PBE0-D3(BJ)//ωB97X-D3(BJ) run on gas-phase dissociation tBuBr → tBu + Br, parent molecule: tert-butyl bromide (remark: not checked against measurements) finished: bond dissociation energy (BDE) at 0 K = 2.84 eV
r²SCAN-D4//ωB97X-D3(BJ) run on dissociation of gaseous Rh(CO)2(NO) into Rh(CO)(NO) and CO (remark: not checked against measurements) finished: bond dissociation energy (BDE) at 0 K = 1.34 eV
r²SCAN-D4//ωB97X-D3(BJ) run on the gas-phase dissociation ReO2Br → ReOBr + O (remark: not checked against measurements) finished: bond dissociation energy (BDE) at 0 K = 7.03 eV
B2GP-PLYP-D3(BJ)//ωB97X-D3(BJ) run on gas-phase dissociation SnMe2(CF3) → SnMe(CF3) + CH3 (remark: not checked against measurements) finished: bond dissociation energy (BDE) at 0 K = 1.51 eV
CCSD(T)//ωB97X-D3(BJ) run on gas-phase dissociation MoO2(OEt) → MoO2 + OEt (remark: not checked against measurements; some of this molecule's thresholds have a large triples correction; a structure keeps a stray imaginary mode) finished: bond dissociation energy (BDE) at 0 K = 4.60 eV
B2GP-PLYP-D3(BJ)//ωB97X-D3(BJ) run on gas-phase dissociation Rh(C5Me5)(CO)2 → Rh(CO)2 + C5Me5 (remark: not checked against measurements) finished: bond dissociation energy (BDE) at 0 K = 4.19 eV
r²SCAN-D4//ωB97X-D3(BJ) run on gas-phase dissociation V(NMe2)3 → V(NMe2)2 + NMe2 (remark: not checked against measurements) finished: bond dissociation energy (BDE) at 0 K = 3.02 eV
PBE0-D3(BJ)//ωB97X-D3(BJ) run on the gas-phase dissociation TaCl4(OSiH3) → TaCl4 + SiH3O (remark: not checked against measurements) finished: bond dissociation energy (BDE) at 0 K = 4.61 eV
CCSD(T)//ωB97X-D3(BJ) run on gas-phase dissociation c-C4H2F4 → C4HF4 (SMILES FC1(F)[C]=CC1(F)F) + H, parent molecule: 3,3,4,4-tetrafluorocyclobutene (remark: not checked against measurements) finished: bond dissociation energy (BDE) at 0 K = 4.99 eV
r²SCAN-D4//ωB97X-D3(BJ) run on gas-phase dissociation AlMe(SH) → AlMe + SH (remark: not checked against measurements) finished: bond dissociation energy (BDE) at 0 K = 2.85 eV
CCSD(T)//ωB97X-D3(BJ) run on gas-phase dissociation IrMeF3 → IrMeF2 + F (remark: not checked against measurements; a ground state's spin is unsure) finished: bond dissociation energy (BDE) at 0 K = 2.64 eV
r²SCAN-D4//ωB97X-D3(BJ) run on gas-phase dissociation Hf(OMe)2 → Hf(OMe) + OCH3 (remark: not checked against measurements) finished: bond dissociation energy (BDE) at 0 K = 4.82 eV
PBE0-D3(BJ)//ωB97X-D3(BJ) run on removal of one hydrogen atom from an isolated AlH(NH3) molecule to leave Al(NH3) (remark: not checked against measurements; a structure keeps a stray imaginary mode) finished: bond dissociation energy (BDE) at 0 K = 2.89 eV
B2GP-PLYP-D3(BJ)//ωB97X-D3(BJ) run on removal of one iodine atom from an isolated AuI2 molecule to leave AuI (remark: not checked against measurements) finished: bond dissociation energy (BDE) at 0 K = 1.96 eV
PBE0-D3(BJ)//ωB97X-D3(BJ) run on gas-phase dissociation GaMe2Et → GaMeEt + CH3 (remark: not checked against measurements) finished: bond dissociation energy (BDE) at 0 K = 3.11 eV
ωB97M-V//ωB97X-D3(BJ) run on the gas-phase dissociation GeCl3Br → GeCl3 + Br (remark: not checked against measurements) finished: bond dissociation energy (BDE) at 0 K = 3.09 eV